First-principles data

At the r²SCAN+rVV10 level, one H2O molecule in vitreous GeSe2 (at the saddle point of the hop through one cell's limiting aperture, centered 1.84 Å from the closest atom of the undeformed glass, nearest contact H–Se 2.30 Å) (remark: a learned potential made the glass; a lower path may be missing) shows a 7th highest harmonic frequency of the guest (host atoms fixed) of 210 cm^-1 and a 8th highest harmonic frequency of the guest (host atoms fixed) of 140 cm^-1.